Simulation summary

With HSE06, we obtain for SrCaTiPtO6 in I-4 a highest zone-centre vibration of the computed cell of 835.3 cm⁻¹.
Calculations on SrAl₂Ga₂S₇ in P1̄ with SevenNet-l3i5 (machine-learned potential) yield a highest zone-centre vibration of the computed cell of 474.1 cm⁻¹ and an energy of mixing from SrGa4S7 and SrAl4S7 in the C2/c structure of 1.928 meV/atom.
With r2SCAN+D3(BJ), we obtain for mercury(II) sulfide (HgS) in C2 a highest zone-centre vibration of the computed cell of 355.1 cm⁻¹.
With PBEsol, we obtain for PbCd₅Te₆ in R3 a highest zone-centre vibration of the computed cell of 152.7 cm⁻¹.
Calculations on Pb₂ZnO₂Cl₂ in C2/m with LDA yield a highest zone-centre vibration of the computed cell of 576.8 cm⁻¹.
With rVV10, we obtain for tin(II) oxide (SnO) in Pca2₁ a highest zone-centre vibration of the computed cell of 479.6 cm⁻¹.
With SevenNet-0+D3(BJ) (machine-learned potential), we obtain for SrZn2Cl6 in C2/m a highest zone-centre vibration of the computed cell of 335.2 cm⁻¹.
With PBEsol, we obtain for K4Na4SOSe2 in I4mm a highest zone-centre vibration of the computed cell of 267.7 cm⁻¹.
Calculations on barium zinc oxide (BaZnO₂) in Cmcm with PBEsol yield a highest zone-centre vibration of the computed cell of 643.0 cm⁻¹.
With PBEsol, we obtain for RbMgH₂Cl in P4/mmm a highest zone-centre vibration of the computed cell of 993.5 cm⁻¹.
Calculations on BeCdZnS₃ in Cm with r2SCAN yield a highest zone-centre vibration of the computed cell of 596.8 cm⁻¹.
Calculations on ordered Zr₀.₇₅Ti₀.₂₅AgIn in P4̄3m with HSE06 yield a highest zone-centre vibration of the computed cell of 203.5 cm⁻¹ and an energy of mixing from ZrAgIn and TiAgIn in the F-43m structure of 7.599 meV/atom.